Formula	Space group	Theory	Calculated electronic band gap [eV]
Nb2O2F3	No. 15	DFT-r2SCAN	0.31
cesium potassium hydride CsKH2	No. 166	an optimally tuned hybrid with spin-orbit coupling	5.10
thorium titanium nitride ThTi2N4	No. 59	DFT-r2SCAN	0.69
Li3CrH4O	Cm	DFT-r2SCAN	1.82